Computed values

r²SCAN gives Ge diffusion along the Σ7(321)[-111] STGB in fcc Au (remark: this method missed its lab check; may depend on the cell's width) a migration energy of the Ge interstitial or interstitialcy along [-111] of 0.44 eV and a migration energy of the Ge interstitial or interstitialcy along [1-45] of 0.58 eV.